[r2SCAN] an extra H atom in amorphous Ru50Ta50, in one cell, at the most stable site, with nearby atoms Ta 1.96, Ta 1.96, Ta 1.98, Ta 1.98 Å away (remark: a learned potential made the glass): H vib. freq. (lowest of 3, fixed host) = 1089 cm⁻¹, H local vibrational mode (LVM) frequency (middle of three, fixed host) = 1270 cm⁻¹, hydrogen vibrational wavenumber in the fixed host (highest of three modes) = 1327 cm⁻¹
[RPBE//rev-vdW-DF2] loss of one H atom from adsorbed CHC(CF3)O to the Ru(0001) surface, leaving CC(CF3)O* and H* (remark: not checked against measurements): reaction energy E_rxn, non-interacting separate adsorbates = -0.13 eV
[r2SCAN+rVV10//rev-vdW-DF2] surface reaction Ir(cyclo[C(CH2)CHCHCHCH])(chd)(ads) → Ir(chd)(ads) + cyclo[C(CH2)CHCHCHCH](ads) on Ir(211), chd: 1,3-cyclohexadiene (remark: the same calculation in rev-vdW-DF2 missed its lab check; a pose with a barely broken bond is lower; an earlier saddle may be higher): activation energy from the adsorbed reactant = 0.17 eV
[r2SCAN+rVV10] MoO2Cl2 on the wurtzite ZnO (10-10) surface, bare, adsorbed without dissociation, 0.75/nm² (remark: partly dissociated, with a bond stretched by over 18%; at best metastable, as a reacted form is lower in r2SCAN+rVV10): adsorbate charge state from Bader charge analysis (net charge, electron gain negative) = -0.21 e, ΔE_vac on adsorption = 0.50 eV
[DD-PBE0 on r2SCAN geometries] Ge interstitial in hydrogenated amorphous silicon carbonitride (a-SiCN:H, 39 at.% H), q = 0, cell-to-cell mean (remark: not checked against measurements; the glass is a bond-switching model; a lower path may be missing): migration energy barrier to a distance of 10 Å, referenced to the lowest site = 3.11 eV
[ωB97X-D3(BJ)] the transition state of the gas-phase protolysis RhCp(CO)2 + HCOOH → Rh(HCOO)(CO)2 + CpH, singlet path: imaginary frequency magnitude = 1511 cm⁻¹, sum of Hirshfeld atomic charges Σq over the fragment from reactant 1 = 0.10 e
[PBEsol] cobalt (P6_3/mmc), isolated 0.79 nm thick (0001) slab, 4 atomic layers thick, [11-20] transport at 300 K, states projected onto atom-centered spheres (remark: a lower magnetic state may have been missed): relative contribution of atomic layer 1 from the top to the ballistic conductance = 26.6 %, relative contribution of atomic layer 2 from the top to the ballistic conductance = 23.4 %
[CCSD(T)//ωB97X-D3(BJ)] bimolecular gas-phase exchange InF3 + Si2H6 → InHF2 + SiH3SiH2F (remark: not checked against measurements; its basis overbinds saddles with such heavy atoms, so the barrier is probably too low): enthalpy of activation at 298 K (singlet pathway, from separated reactants) = -9.2 kJ mol⁻¹
[ωB97M-V/SMD//B3LYP-D4 with no outer waters] aqueous conversion of [Bi(H2PO4)(H2O)7]²⁺ (square antiprismatic, singlet, ligand bound by 1 phosphoryl O, protonated at phosphoryl O ×2) to [Bi(H2PO4)(H2O)5]²⁺ (pentagonal pyramidal, singlet, ligand bound by 1 phosphoryl O, protonated at phosphoryl O ×2), balanced by liquid water; ligand, in any protonation state: phosphate (remark: not checked against measurements): ΔG°(25 °C) = 3.1 kJ mol⁻¹
[HSE06] cubic indium(III) phosphide (F-43m), migration of the Ru interstitial, path: the lowest for long-range travel, charge 0 (remark: a rival form or path lies close; the same calculation in r2SCAN missed its lab check): lowest principal value of the elastic dipole difference, saddle point minus orientation-averaged ground state (positive = expansive) = -2.3 eV, intermediate principal value of the saddle-point elastic dipole tensor relative to the orientation-averaged ground state (positive = expansive) = 0.4 eV, maximum eigenvalue of the elastic dipole difference P_saddle − ⟨Pgs⟩, with ⟨ ⟩ the average over orientations (positive = expansive) = 4.4 eV
[LC-ωPBE-D3(BJ)/SMD//B3LYP-D4] Ge–Ge bond cleavage in GeH2(GeH3)-GeH3 (Ge cluster model) by H2O, assisted by HF, in aqueous solution, 1 M etchant, +3 explicit H2O, direct reaction, no adduct formed (remark: this method missed its lab check): G_rel of the reactant complex (RC) at 25 °C, with the infinitely separated reactants set to zero = 25.2 kJ mol⁻¹, Gibbs energy of the transition state relative to the separated reactants (Ge-O forms, Ge-Ge breaks and H transfer, 25 °C) = 177.1 kJ/mol, relative Gibbs energy of the post-reaction complex (25 °C, separated reactants as zero) = 40.7 kJ mol⁻¹
[r2SCAN on r2SCAN+rVV10 geometries] bare W(110), Cl atom (in Cl3Hf; bonded to Hf, and to W of the surface; one of 2 alike) of the adsorbed product of the step HfCl4 → HfCl3* + Cl*, coverage 0.88 per nm² (remark: the product may have lower forms): ground-state QTAIM charge of Cl = -0.65 e, q_Bader(Cl) with the core hole (hole charge included) = -0.08 e, ΔN_Bader of the adsorbate (core-hole state minus ground state, overestimates charge transfer) = 0.65, highest minus lowest initial-state Cl 2p3/2 core-level shift (CLS) among like atoms = 0.18 eV
[ωB97M-V/SMD//B3LYP-D4] aqueous-phase scission of the indium–oxygen bond in In(OH)2(H2O)-OIn(OH)2(H2O) (a molecular model for In2O3) by H2O2 (whose oxygen–oxygen bond stays intact), explicit solvation by 3 further H2O, 1 mol dm⁻³ etchant, mechanism in which the metal first coordinates the new ligand (remark: this method missed its lab check; includes the metal's uptake of water; the metal may hold too few waters; forms with a further bridge, which can be much lower, were left out): electronic energy change on forming the reactant complex from the isolated reactants = -103.3 kJ mol⁻¹, relative electronic energy of TS1 (In–O bond forming, separated reactants = 0) = -89.1 kJ mol⁻¹, Eel(INT1, bond intact, new non-water group on the metal) − Eel(separated reactants) = -108.5 kJ mol⁻¹, relative electronic energy of TS2 (2 H transfers, separated reactants as zero) = -73.9 kJ mol⁻¹, electronic energy of the second reaction intermediate referenced to the free reactants (before bond cleavage, metal bearing a new non-water ligand) = -112.8 kJ mol⁻¹, electronic energy of TS3 (In-O bond cleavage) relative to the separated reactants = -65.0 kJ mol⁻¹
[LAK on r2SCAN geometries] amorphous InGaZnO4, O atom (bonded to 1 Ga and 2 Zn; 2.85 Å from the defect) at an O vacancy holding one H (charge +1; as H on metal; the missing O was bonded to 2 Ga and 1 Zn; nearest metals Ga at 1.8 Å, Zn at 2.0 Å, Ga at 2.8 Å, In at 2.9 Å and In at 3.4 Å) (remark: such values missed their lab check; a learned potential made the glass; includes a lasting rearrangement of the glass; the sign means little, as η is near 1): oxygen-17 quadrupolar coupling C_Q = 2.90 MHz
[transition-state theory with Eckart tunneling on CCSD(T)//ωB97X-D3(BJ)] the gas-phase silylation BCl3 + SiH4 → BCl2SiH3 + HCl (remark: not checked against measurements): log10(k∞/cm³ molecule⁻¹ s⁻¹) at 100 °C = -39.2, log10(k∞/cm³ molecule⁻¹ s⁻¹) at 200 °C = -33.5, log10(k∞/cm³ molecule⁻¹ s⁻¹) at 300 °C = -29.7, log10(k∞/cm³ molecule⁻¹ s⁻¹) at 400 °C = -27.1
[rev-vdW-DF2//r2SCAN+rVV10] F-terminated α-Al2O3(0001) (15.3 F/nm²), reaction AlBr2* + F* → Al vacancy + AlFBr2(g) at a top Al atom (originally bonded to 3 O and 3 F), surface unit cell of 1.37 nm² (remark: not checked against measurements; a state may be metastable): energy to desorb the etch product = 1.36 eV